Computed values

CuGa₃Se₅ [C222, orthorhombic] | r²SCAN+rVV10 | shear modulus 26 GPa | Young's modulus 67 GPa
monoclinic Sr₂CaWO₆ | hybrid DFT (HSE06) | electronic permittivity 3.77 | lowest optical vibration at Γ 79 cm⁻¹ | highest vibration at Γ, with the longitudinal shift 832 cm⁻¹
PbPtTe [P2₁3, cubic] | DFT-PBEsol | formation energy -0.3 eV/atom
HfFeAl [Cmcm, orthorhombic] | DFT (r2SCAN) | net magnetic moment 0.5 μB/atom
tricalcium divanadate [R3̄c, rhombohedral] | DFT (r2SCAN) | net magnetic moment 0.0 μB/atom
Cu₂SeS [P3̄m1, trigonal] | DFT (r2SCAN) | density 5.15 g/cm³ | energy above competing phases 111 meV/atom | cohesive energy 3.46 eV/atom | states at Fermi level 0.83 per eV per atom
CuTi₄Te₈ [P3m1, trigonal] | DFT (r2SCAN) | bulk modulus 32 GPa
Ba₂CoSbO₆ [P6̄m2, hexagonal] | r²SCAN+U | density 6.67 g/cm³ | energy above competing phases 42 meV/atom
Li₂SiTeSe₂ [Cmc2₁, orthorhombic], (100) slab, atoms: as cut, against: water | band alignment (HSE06, as a correction to r²SCAN+rVV10) | margin for making hydrogen at pH 7 by HSE06 1.69 eV | margin for making oxygen at pH 7 by HSE06 -0.09 eV | limiting margin for splitting neutral water by HSE06 -0.09 eV
Li₃Cr₂(AsO₄)₃ [Ia3̄d, cubic] | r²SCAN+U | computed band gap 3.4 eV
Ba₃In₈Al₆Si₆O₃₅F₂ [C2, monoclinic] | hybrid DFT (HSE06) | computed band gap 3.6 eV
AgCr₂F₇ [Pnma, orthorhombic] | DFT (r2SCAN) | density 4.53 g/cm³ | energy above competing phases 10 meV/atom | cohesive energy 4.32 eV/atom
K₃Mo₄O₁₂ [R3̄, rhombohedral] | r²SCAN+U | largest atomic moment 1.70 μB | magnetisation 0.00 T | lead of parallel spins over the best other order -2 meV per magnetic atom
KSr5Ca5GdZn6Bi12 [Cm] | r²SCAN+rVV10 | density 6.68 g/cm³ | energy above competing phases 8 meV/atom | cohesive energy 3.02 eV/atom
RbNbTe₂ [P6₃/mmc, hexagonal], (112̄0) slab | r²SCAN+rVV10 | surface energy 0.4 J/m2
Ba₁₁Ga₉C₆₀ [Amm2, orthorhombic] | r²SCAN+rVV10 | mean surface energy of the equilibrium shape 0.60 J/m² | share of the equilibrium shape on its main form of face 78 % | flatness of the equilibrium shape 7.48 | elongation of the equilibrium shape 1.02 | formation energy of a 5 nm particle -0.027 eV per atom
Y3Si2 [Cmmm] | DFT (r2SCAN) (remark: the magnetic order is undecided) | largest atomic moment 0.20 μB | magnetisation 0.09 T | size of the spin polarisation at Fermi level 31 %
MgPt2Sn3 [P42/mcm], (111) surface | DFT (r2SCAN) | work function 4.2 eV
Cu₈Cd₁₅ZnIn₇BS₃₂ [P1, triclinic] | r²SCANh | computed band gap 1.4 eV
Rh₂IrS₄ [C2/m, monoclinic] | r²SCAN+rVV10 | net magnetic moment 0.0 μB/atom
Mg4Be3ZnH16 [Pm] | HSEsol | computed least direct gap 4.71 eV | density 1.57 g/cm³ | energy above competing phases 18 meV/atom
LiTlO₂ [I4₁/amd, tetragonal] | r²SCAN+rVV10 | formation energy -1.3 eV/atom
CaLaRu₂Ge₂ [Pmma, orthorhombic] | DFT (r2SCAN) | density 6.78 g/cm³ | energy above competing phases 10 meV/atom | cohesive energy 5.06 eV/atom | states at Fermi level 0.56 per eV per atom
LuScSb2 [R-3m] | r²SCAN+rVV10 | volume 26 Å³/atom
CdGe₃Se₄ [R3m, rhombohedral] | r²SCAN+rVV10 | net magnetic moment 0.0 μB/atom
KBa₂Nb₂MoO₉ [P3̄m1, trigonal] | r²SCANh | volume 13 Å³/atom
Cs₃Sc₇Zr₃S₁₅ [Cm, monoclinic] | DFT (r2SCAN) | volume 25 Å³/atom
Na₅Nb₈O₁₆ [P3̄m1, trigonal] | DFT (r2SCAN) | volume 12 Å³/atom
Ta₇Te₄Se₉ [R3, rhombohedral] | DFT (r2SCAN) | shear modulus 37 GPa | Young's modulus 91 GPa
FeCo₂Pd₆ [P3̄1m, trigonal] | DFT (r2SCAN) | density 10.74 g/cm³ | energy above competing phases 47 meV/atom | cohesive energy 4.35 eV/atom | states at Fermi level 0.70 per eV per atom
AgInSnSe2S2 [Imma] | DFT (r2SCAN) | density 5.51 g/cm³ | energy above competing phases 1 meV/atom | cohesive energy 3.30 eV/atom
Cs₂S₈O₂₅ [P1, triclinic] | r²SCAN+rVV10 | density 2.57 g/cm³ | energy above competing phases 27 meV/atom | cohesive energy 4.16 eV/atom